DFT results

We ran DFT-LDA on AuAlTe2 (I-42d) and found that its mean atomic volume is 29 Å3/atom.
We ran OFR2 on 3R-Ta2CS2 (ε_biax = +3% in the (0001) plane, all other strains zero) and found that its near-Fermi-level density of states (DOS, window half-width ≈ 0.2 eV) is 0.293 states/eV per atom.